Within r2SCAN+rVV10, an inhibitor layer of HCOOH (bound by HCOOH → CHO2* + ½ H2) on bare W(110) (1.48 nm² cell, 0.7 molecules per nm²) is found to have a mean interatomic distance of the O-W bonds to the surface of 2.09 angstrom, a mean Bader charge of the largest adsorbed fragment of a molecule of -0.72 e and a dipole moment change per cell with respect to the uninhibited surface (positive end outward = positive) of 0.30 e Å.